Computed values

| Formula | Symmetry | Method | Volume [Å^3/atom] |
|---|---|---|---|
| NaCuS | P4/nmm | PBEsol | 16.4 |
| TaNbMo2Co8 | P3m1 | PBEsol | 11.9 |